Computed values

Task: estimate the PBEsol result for the TiSe (10$\bar{1}$0) surface (space group P6$_{3}$/mmc, No. 194) (8.7 Å thin film).
Answer: mean distance to the nearest neighbour 2.484 Å, distance between the film's outermost nuclei 7.794 Å and shortest distance between two atoms 2.417 Å

Q: What does PBE give for the (100) surface of tetragonal LaVO4 (space group I41/amd) (7.5 Å film)?
A: The ionization potential is 6.97 eV.

Q: What does PET-OMat-S+D3(BJ) (machine-learned potential) give for a Cs substitutional on K (20-fold site) in glaserite NaK$_{3}$S$_{2}$O$_{8}$ (on 1 of 9 sublattice sites)?
A: The substitution energy is 0.54 eV.

Q: What does PBE+D3(BJ) give for Bi2Sb2S3Se3 (space group Cm)?
A: The mean distance from Se to its 2 nearest neighbours is 2.743 Å.

Task: estimate the PBEsol result for ordered Sn$_{0.5}$Ge$_{0.5}$O$_{2}$ (space group Pnc2, No. 30).
Answer: static dielectric constant 15.7

Q: What does PBEsol give for Ta$_{2}$SnCaO$_{7}$ (space group Imma, No. 74)?
A: The density is 7.232 g/cm³, the mean distance to the nearest neighbour is 2.059 Å, the lattice constant a is 7.399 Å, the lattice constant b is 7.467 Å, the lattice constant c is 10.52 Å and the mean distance from Ca to its 2 nearest neighbours is 2.246 Å.

Q: What does PBEsol give for a neutral vacancy on the Ti sublattice in TiZr$_{2}$N$_{3}$ (space group P$\bar{3}$m1, No. 164) (supercell size: 24 atoms, reference: pure elements)?
A: The formation energy is 3.96 eV.

Task: estimate the PBE+U result for a sheet of MnBi2Te4 (space group R-3m) (2 layers).
Answer: largest spin moment on one atom 4.496 μB

Q: What does PBEsol give for a Bi substitutional on Ge (site 2 of 2) in SnGeSiN$_{4}$ (space group Pm, No. 6) (on 1 of 4 sublattice sites)?
A: The substitution energy is 3.15 eV.

Q: What does PBE+D3(BJ) give for a Sb substitutional on Se (site 2 of 8) in ordered HfS$_{0.4}$Se$_{1.6}$ (space group P3m1, No. 156) (12.5% Sb-doped)?
A: The lattice constant a is 3.665 Å, the lattice constant c is 30.72 Å, the mean distance from the doped site to its 3 nearest neighbours is 3.016 Å and the change in volume per atom is 0.181 %.

Task: estimate the PBEsol result for a neutral In vacancy (next to 3 As and 1 P) in CuPt-ordered In2PAs (space group R3m) (28-atom cell, from the pure elements).
Answer: formation energy 3.38 eV

Task: estimate the vdW-DF-cx result for neutral H at an interstitial site in rhombohedral graphite (C) (space group R$\bar{3}$m, No. 166) (32-atom supercell at -0.75% (0001) epitaxial strain) (remark: doubtful).
Answer: net spin moment of the cell 0.395 μB and largest spin moment on one atom 0.047 μB